Relaxed structures from a DFT study of HCO adsorbed on Ru(0001) precovered with 2.0 CH2CHCHCH2 per nm²

They can include metastable forms and reference structures, such as a clean host or a free molecule. Learned potentials proposed many of the starting structures, and made any amorphous part.

A slab (C9H13ORu64), relaxed in rev-vdW-DF2 with the first 32 atoms held:
87
Lattice="10.8425 0 0 -5.4212 9.3898 0 0 0 22.5" pbc="T T F"
Ru 0 1.565 6
Ru 2.711 1.565 6
Ru 5.421 1.565 6
Ru 8.132 1.565 6
Ru -1.355 3.912 6
Ru 1.355 3.912 6
Ru 4.066 3.912 6
Ru 6.777 3.912 6
Ru -2.711 6.26 6
Ru 0 6.26 6
Ru 2.711 6.26 6
Ru 5.421 6.26 6
Ru -4.066 8.607 6
Ru -1.355 8.607 6
Ru 1.355 8.607 6
Ru 4.066 8.607 6
Ru 1.355 0.783 8.138
Ru 4.066 0.783 8.138
Ru 6.777 0.783 8.138
Ru 9.487 0.783 8.138
Ru 0 3.13 8.138
Ru 2.711 3.13 8.138
Ru 5.421 3.13 8.138
Ru 8.132 3.13 8.138
Ru -1.355 5.477 8.138
Ru 1.355 5.477 8.138
Ru 4.066 5.477 8.138
Ru 6.777 5.477 8.138
Ru -2.711 7.825 8.138
Ru 0 7.825 8.138
Ru 2.711 7.825 8.138
Ru 5.421 7.825 8.138
Ru -2.706 6.255 10.246
Ru -0.005 6.256 10.249
Ru 2.718 1.548 10.263
Ru 8.143 1.549 10.256
Ru 0.004 1.559 10.279
Ru 5.431 1.559 10.279
Ru -1.351 3.904 10.271
Ru 1.352 3.908 10.264
Ru 4.074 3.905 10.271
Ru 6.781 3.905 10.262
Ru 2.721 6.254 10.254
Ru 5.408 6.256 10.26
Ru -4.057 8.6 10.277
Ru -1.356 8.598 10.276
Ru 1.36 8.603 10.271
Ru 4.067 8.598 10.259
Ru 4.061 0.821 12.315
Ru 9.478 0.774 12.301
Ru 2.722 3.149 12.304
Ru 5.412 3.146 12.313
Ru 4.062 5.435 12.312
Ru 1.383 5.453 12.312
Ru 6.73 5.452 12.307
Ru -0.001 7.791 12.342
Ru 5.401 7.776 12.33
Ru 1.362 0.82 12.426
Ru 6.781 0.815 12.425
Ru 0.014 3.128 12.367
Ru 8.113 3.124 12.359
Ru -1.348 5.444 12.384
Ru 2.688 7.796 12.409
Ru -2.758 7.81 12.473
H -1.374 6.967 13.381
C -1.4 3.961 13.791
C 1.494 7.347 14.235
C -4.103 7.372 14.218
H 5.67 7.75 14.32
H 0.451 7.746 14.373
C 7.742 0.336 14.498
C 2.123 0.38 14.539
C 2.553 8.286 14.519
C 0.85 1.022 14.562
C 6.462 0.966 14.585
C -3.076 8.33 14.565
H 8.611 0.964 14.745
H 1.565 6.339 14.673
H 6.815 6.375 14.679
H -0.026 0.43 14.846
H 2.995 0.988 14.816
H 5.605 0.373 14.921
H 6.447 2.002 14.936
H 0.808 2.055 14.915
O -1.386 3.793 14.985
H 3.439 7.932 15.054
H -2.233 7.979 15.167

A slab (C9H13ORu64), relaxed in rev-vdW-DF2 with the first 32 atoms held:
87
Lattice="10.8425 0 0 -5.4212 9.3898 0 0 0 22.5" pbc="T T F"
Ru 0 1.565 6
Ru 2.711 1.565 6
Ru 5.421 1.565 6
Ru 8.132 1.565 6
Ru -1.355 3.912 6
Ru 1.355 3.912 6
Ru 4.066 3.912 6
Ru 6.777 3.912 6
Ru -2.711 6.26 6
Ru 0 6.26 6
Ru 2.711 6.26 6
Ru 5.421 6.26 6
Ru -4.066 8.607 6
Ru -1.355 8.607 6
Ru 1.355 8.607 6
Ru 4.066 8.607 6
Ru 1.355 0.783 8.138
Ru 4.066 0.783 8.138
Ru 6.777 0.783 8.138
Ru 9.487 0.783 8.138
Ru 0 3.13 8.138
Ru 2.711 3.13 8.138
Ru 5.421 3.13 8.138
Ru 8.132 3.13 8.138
Ru -1.355 5.477 8.138
Ru 1.355 5.477 8.138
Ru 4.066 5.477 8.138
Ru 6.777 5.477 8.138
Ru -2.711 7.825 8.138
Ru 0 7.825 8.138
Ru 2.711 7.825 8.138
Ru 5.421 7.825 8.138
Ru -4.057 8.593 10.234
Ru 1.367 8.612 10.248
Ru 0.011 1.565 10.261
Ru 2.728 1.562 10.269
Ru 5.42 1.568 10.295
Ru 8.144 1.552 10.268
Ru -1.335 3.896 10.263
Ru 1.368 3.905 10.279
Ru 4.078 3.92 10.26
Ru 6.786 3.903 10.266
Ru -2.706 6.257 10.251
Ru 0.013 6.264 10.291
Ru 2.716 6.264 10.288
Ru 5.431 6.251 10.264
Ru -1.352 8.597 10.269
Ru 4.074 8.599 10.27
Ru 1.37 0.79 12.318
Ru 4.076 0.762 12.345
Ru 6.799 0.789 12.303
Ru 0.049 3.141 12.32
Ru 2.691 3.129 12.312
Ru 8.175 3.123 12.327
Ru -1.319 5.435 12.318
Ru 1.367 5.434 12.327
Ru 4.052 5.461 12.325
Ru 5.471 7.817 12.328
Ru 9.537 0.771 12.391
Ru 5.409 3.116 12.41
Ru 6.807 5.47 12.389
Ru -2.695 7.827 12.373
Ru -0.025 7.79 12.373
Ru 2.693 7.799 12.411
C -1.54 8.034 14.009
C 7.936 4.629 14.175
O -0.904 9.184 14.201
C 5.205 9.329 14.187
H 8.056 3.521 14.361
H 5.342 8.219 14.355
C 9.313 0.47 14.503
C 5.439 4.349 14.487
C 6.629 5.179 14.501
C 2.701 9.028 14.475
H 0.648 0.479 14.615
C 5.42 2.922 14.574
H -2.032 5.153 14.602
C 2.685 7.601 14.579
H 7.176 0.159 14.697
H 4.494 4.874 14.705
H 6.322 2.416 14.931
H 4.493 2.455 14.916
H 1.757 7.145 14.935
H 3.588 7.103 14.947
H -1.524 7.373 14.902
H 9.247 1.426 15.031
H 6.577 6.137 15.025

A slab (C9H13ORu64), relaxed in rev-vdW-DF2 with the first 32 atoms held:
87
Lattice="10.8425 0 0 -5.4212 9.3898 0 0 0 22.5" pbc="T T F"
Ru 0 1.565 6
Ru 2.711 1.565 6
Ru 5.421 1.565 6
Ru 8.132 1.565 6
Ru -1.355 3.912 6
Ru 1.355 3.912 6
Ru 4.066 3.912 6
Ru 6.777 3.912 6
Ru -2.711 6.26 6
Ru 0 6.26 6
Ru 2.711 6.26 6
Ru 5.421 6.26 6
Ru -4.066 8.607 6
Ru -1.355 8.607 6
Ru 1.355 8.607 6
Ru 4.066 8.607 6
Ru 1.355 0.783 8.138
Ru 4.066 0.783 8.138
Ru 6.777 0.783 8.138
Ru 9.487 0.783 8.138
Ru 0 3.13 8.138
Ru 2.711 3.13 8.138
Ru 5.421 3.13 8.138
Ru 8.132 3.13 8.138
Ru -1.355 5.477 8.138
Ru 1.355 5.477 8.138
Ru 4.066 5.477 8.138
Ru 6.777 5.477 8.138
Ru -2.711 7.825 8.138
Ru 0 7.825 8.138
Ru 2.711 7.825 8.138
Ru 5.421 7.825 8.138
Ru 4.075 8.596 10.236
Ru 0 1.563 10.27
Ru 2.709 1.556 10.251
Ru 5.419 1.572 10.258
Ru 8.152 1.563 10.262
Ru -1.358 3.912 10.264
Ru 1.363 3.903 10.257
Ru 4.063 3.904 10.27
Ru 6.796 3.915 10.272
Ru -2.7 6.254 10.278
Ru 0.001 6.254 10.277
Ru 2.715 6.254 10.271
Ru 5.427 6.255 10.289
Ru -4.057 8.612 10.28
Ru -1.348 8.62 10.259
Ru 1.354 8.598 10.27
Ru 1.379 0.777 12.314
Ru 6.76 0.797 12.311
Ru -0.004 3.142 12.329
Ru 2.726 3.072 12.33
Ru 5.411 3.127 12.306
Ru -1.367 5.456 12.339
Ru 6.801 5.499 12.32
Ru -2.739 7.831 12.324
Ru -0.007 7.842 12.335
Ru 2.729 7.833 12.323
Ru 5.442 7.825 12.339
Ru 9.523 0.776 12.393
Ru 8.086 3.142 12.417
Ru 1.35 5.491 12.366
Ru 4.091 5.467 12.383
Ru 4.077 0.777 12.457
C 0.166 4.686 14.157
C 3.891 8.826 14.181
C -1.126 9.292 14.224
H 7.072 0.989 14.34
C 8.022 1.601 14.308
C 2.684 4.666 14.309
H 2.926 8.257 14.348
H 2.635 3.538 14.352
H 0.151 3.576 14.377
O -0.412 8.244 14.4
C 9.244 0.854 14.505
C 1.427 5.349 14.482
C 7.87 3.002 14.587
H -0.733 5.167 14.59
C 3.978 5.252 14.551
H 4.743 8.281 14.624
H 6.88 3.33 14.92
H 4.753 4.567 14.91
H 1.401 6.302 15.02
H 3.821 0.307 15.148
H 10.05 1.306 15.088
H 8.692 3.496 15.115
H 3.988 6.218 15.065

A slab (C9H13ORu64), relaxed in rev-vdW-DF2 with the first 32 atoms held:
87
Lattice="10.8425 0 0 -5.4212 9.3898 0 0 0 22.5" pbc="T T F"
Ru 0 1.565 6
Ru 2.711 1.565 6
Ru 5.421 1.565 6
Ru 8.132 1.565 6
Ru -1.355 3.912 6
Ru 1.355 3.912 6
Ru 4.066 3.912 6
Ru 6.777 3.912 6
Ru -2.711 6.26 6
Ru 0 6.26 6
Ru 2.711 6.26 6
Ru 5.421 6.26 6
Ru -4.066 8.607 6
Ru -1.355 8.607 6
Ru 1.355 8.607 6
Ru 4.066 8.607 6
Ru 1.355 0.783 8.138
Ru 4.066 0.783 8.138
Ru 6.777 0.783 8.138
Ru 9.487 0.783 8.138
Ru 0 3.13 8.138
Ru 2.711 3.13 8.138
Ru 5.421 3.13 8.138
Ru 8.132 3.13 8.138
Ru -1.355 5.477 8.138
Ru 1.355 5.477 8.138
Ru 4.066 5.477 8.138
Ru 6.777 5.477 8.138
Ru -2.711 7.825 8.138
Ru 0 7.825 8.138
Ru 2.711 7.825 8.138
Ru 5.421 7.825 8.138
Ru 6.788 3.923 10.242
Ru 2.718 6.255 10.245
Ru 0.004 1.569 10.261
Ru 2.715 1.56 10.283
Ru 5.433 1.57 10.261
Ru 8.138 1.558 10.285
Ru -1.345 3.903 10.273
Ru 1.343 3.912 10.272
Ru 4.069 3.904 10.283
Ru -2.726 6.271 10.27
Ru 0.006 6.252 10.261
Ru 5.429 6.257 10.258
Ru -4.059 8.605 10.255
Ru -1.355 8.612 10.279
Ru 1.366 8.597 10.271
Ru 4.062 8.605 10.258
Ru 1.355 0.771 12.32
Ru 6.778 0.75 12.327
Ru 9.503 0.822 12.346
Ru 2.697 3.135 12.325
Ru 8.145 3.139 12.347
Ru -1.374 5.508 12.307
Ru 4.073 5.489 12.31
Ru 6.792 5.486 12.327
Ru -2.696 7.789 12.312
Ru -0.016 7.784 12.307
Ru 4.073 0.744 12.39
Ru -0.046 3.146 12.411
Ru 5.429 3.152 12.394
Ru 1.305 5.479 12.38
Ru 2.665 7.787 12.415
Ru 5.434 7.849 12.377
C 1.004 4.113 13.971
C 6.623 3.631 14.235
C 5.269 9.187 14.187
C 5.315 1.47 14.339
O 2.145 3.506 14.287
H 9.794 0.465 14.369
H 6.292 0.918 14.404
H 7.583 3.08 14.43
C 3.777 7.144 14.442
C 5.393 2.906 14.501
C 5.087 7.776 14.483
H 0.745 0.276 14.62
C 4.126 0.702 14.574
H 3.774 6.056 14.647
C 2.529 7.83 14.591
H 6.678 4.651 14.651
H 0.405 4.435 14.849
H -1.169 9.068 14.935
H 3.274 1.241 15.001
H 4.561 3.408 15.006
H 1.684 7.24 14.952
H 5.89 7.239 14.997
H 2.558 8.852 14.982

A slab (C9H13ORu64), relaxed in rev-vdW-DF2 with the first 32 atoms held:
87
Lattice="10.8425 0 0 -5.4212 9.3898 0 0 0 22.5" pbc="T T F"
Ru 0 1.565 6
Ru 2.711 1.565 6
Ru 5.421 1.565 6
Ru 8.132 1.565 6
Ru -1.355 3.912 6
Ru 1.355 3.912 6
Ru 4.066 3.912 6
Ru 6.777 3.912 6
Ru -2.711 6.26 6
Ru 0 6.26 6
Ru 2.711 6.26 6
Ru 5.421 6.26 6
Ru -4.066 8.607 6
Ru -1.355 8.607 6
Ru 1.355 8.607 6
Ru 4.066 8.607 6
Ru 1.355 0.783 8.138
Ru 4.066 0.783 8.138
Ru 6.777 0.783 8.138
Ru 9.487 0.783 8.138
Ru 0 3.13 8.138
Ru 2.711 3.13 8.138
Ru 5.421 3.13 8.138
Ru 8.132 3.13 8.138
Ru -1.355 5.477 8.138
Ru 1.355 5.477 8.138
Ru 4.066 5.477 8.138
Ru 6.777 5.477 8.138
Ru -2.711 7.825 8.138
Ru 0 7.825 8.138
Ru 2.711 7.825 8.138
Ru 5.421 7.825 8.138
Ru 0.02 1.551 10.25
Ru 2.709 1.559 10.267
Ru 5.43 1.566 10.282
Ru 8.141 1.566 10.266
Ru -1.362 3.909 10.26
Ru 1.36 3.901 10.267
Ru 4.068 3.906 10.272
Ru 6.779 3.904 10.274
Ru -2.701 6.26 10.26
Ru 0.016 6.261 10.273
Ru 2.712 6.26 10.271
Ru 5.417 6.276 10.259
Ru -4.065 8.588 10.277
Ru -1.344 8.608 10.262
Ru 1.366 8.596 10.275
Ru 4.066 8.599 10.266
Ru 1.365 0.762 12.322
Ru 4.075 0.806 12.306
Ru 9.485 0.792 12.329
Ru 5.42 3.13 12.341
Ru 8.145 3.103 12.335
Ru -1.321 5.492 12.305
Ru 1.357 5.476 12.311
Ru 4.059 5.47 12.349
Ru 5.382 7.845 12.341
Ru 6.768 0.795 12.359
Ru 2.721 3.119 12.38
Ru -0.018 3.15 12.371
Ru 6.793 5.456 12.377
Ru -2.671 7.832 12.38
Ru 0.002 7.76 12.4
Ru 2.719 7.805 12.407
C 1.402 8.189 13.983
C -1.263 2.276 14.162
C 5.482 4.846 14.165
O 6.653 0.077 14.288
H 1.224 1.17 14.331
C 1.258 2.301 14.299
C 6.785 7.005 14.324
H 9.575 1.158 14.362
H 4.521 5.407 14.38
H 5.809 7.564 14.388
C -0.008 2.949 14.499
C 2.545 2.911 14.539
C 6.702 5.578 14.494
H 8.673 2.707 14.628
H 5.419 3.828 14.6
C -2.855 7.768 14.555
H 3.328 2.249 14.926
H 1.394 7.514 14.864
H 2.527 3.896 15.025
H 7.5 5.071 15.046
H -2.013 7.221 14.996
H -2.978 8.771 14.972
H -0.034 3.887 15.062
